Simulation summary

Q: What does PBEsol ΔSCF on r²SCAN+rVV10 geometries give for a surface Hf atom (bonded to 5 O and N, and to N of the adsorbate; 1.2 Å below the adsorbate-free surface's top heavy atom) beside intact adsorbed NH3 on monoclinic HfO2(001) after amination, with bridge-bonded NH2 at 3.8 nm⁻² and bridge-bonded OH at 3.8 nm⁻² (coverage 0.95 × 10¹⁴ cm⁻²) (remark: its lab check passed, but had no case like this; the surface is metastable, as it has a lower form; less sure for a transition metal in a compound)?
A: The core-level Hf 4f7/2 binding-energy shift (relative to the substrate's own line) is -0.17 eV.